Calculated properties

formula & system & method & remark & result \\
\hline
Al(CH$_{3}$CH(CH$_{2}$)CH$_{3}$)2Cp adsorbed on the Al termination of Ni$_{2}$Al$_{3}$(10$\bar{1}$1) & - & rev-vdW-DF2 & an adsorbate's ring lies on the surface, and has nearly left its metal & zero-point energy change on adsorption -0.08 eV; net Bader charge on the adsorbate -1.90 e; work function change on adsorption (one adsorbate per 1.93 nm²) -0.13 eV; highest harmonic wavenumber of the adsorbate 3095 cm-1 \\
H diffusion along the Σ13 (31-40)[0001] symmetric tilt grain boundary in hcp Ru & - & RPBE & the same calculation in r2SCAN missed its lab check & migration barrier of the interstitial H (along [0001]) 0.20 eV; migration barrier of the interstitial H (along [5-720]) 0.72 eV \\
gas-phase abstraction SiH(N(CH3)2)3 + F → SiH(N(CH2)(CH3))(N(CH3)2)2 + HF & - & r²SCAN-D4//ωB97X-D3(BJ) & - & reaction enthalpy at 298 K -193.3 kJ/mol \\
Mo(110)-(2×1) with 0.5 ML of O in threefold hollow sites & surface Mo atom (bonded to 2 O and 10 Mo, and to O of the adsorbate; 1.1 Å below the adsorbate-free surface's top heavy atom) beside the adsorbed product of the step MoO2Cl2 → MoO2Cl* + Cl*, coverage 0.89 per nm² & r²SCAN ΔSCF on r²SCAN+rVV10 geometries & its lab check passed, but had no case like this; the product may have lower forms & core-level Mo 3d5/2 binding energy (from the Fermi level, calibrated to one measured line) 228.42 eV; core-level Mo 3d5/2 binding-energy shift (relative to the substrate's own line) 0.53 eV; initial-state part of the Mo 3d5/2 shift (relative to the substrate's own line) 0.60 eV; final-state (screening) part of the Mo 3d5/2 shift (relative to the substrate's own line) -0.07 eV \\
hydroxylated hexagonal La$_2$O$_3$(0001) surface with 10.0 OH/nm² & reaction O-H* + WF6 → O-WF5* + HF (first ligand exchange), 1.20 nm² cell & transition-state theory on HSE06-D3(BJ)//r²SCAN+rVV10 & r2SCAN+rVV10 missed its lab check on barriers; a higher saddle may lie on the way; a more strongly bound state lies off this path; other bonds change too & log10 of the rate constant of crossing the barrier in s⁻¹ (from the adsorbed state, 100 °C) -2.6; log10 of the rate constant of crossing the barrier in s⁻¹ (from the adsorbed state, 200 °C) 0.3; log10 of the rate constant of crossing the barrier in s⁻¹ (from the adsorbed state, 300 °C) 2.1; log10 of the rate constant of crossing the barrier in s⁻¹ (from the adsorbed state, 400 °C) 3.4 \\
amorphous InGaZnO$_4$ with a low mass density of 5.53 g cm⁻³ & In atom (with a share of the trapped electrons; neighbours O at 2.12, 2.18, 2.25 and 2.41 Å; nearest metal In at 2.84 Å; 1.97 Å from the defect) at an O vacancy with one H 2.5 Å away (charge -1; as H on metal; the missing O was bonded to 4 In; the metals nearest to the vacant site are In at 1.9 Å, In at 2.0 Å, In at 2.5 Å, In at 2.7 Å and Ga at 3.6 Å) & LAK ΔSCF on r²SCAN geometries & not checked against measurements; a learned potential made the glass; metals trap two of the electrons, and in HSE06 such forms are almost never as stable as charge +1; includes a lasting rearrangement of the glass; without the cell's charged background, about 0.2 eV higher per unit of positive charge & core-level In 3d binding-energy shift (relative to its element's mean in the defect-free film) -0.30 eV \\
SiH2(NHtBu)2 adsorbed on bare Ti(0001) & coverage 0.64 per nm², intact & rev-vdW-DF2 & the same calculation in r2SCAN+rVV10 missed its lab check; at best metastable, as a reacted form is lower in r2SCAN+rVV10 & adsorption energy (negative if bound) -3.09 eV \\
unpassivated Ge(100) reconstructed into asymmetric dimers with p(2×2) periodicity & band of the antisymmetric C-H stretch of CH3 bonded to C (7 modes per cell) at the reacting site after the step Hf(NEtMe)4 → Hf(NEtMe)3* + NEtMe*, 1.3 nm² cell & r²SCAN+rVV10 & the product may have lower forms & harmonic wavenumber of the band's lowest mode 3076 cm-1; harmonic wavenumber of the band's highest mode 3105 cm-1; harmonic wavenumber (as seen by a field normal to the surface) 3086 cm-1; harmonic wavenumber (as seen by a field parallel to the surface) 3095 cm-1 \\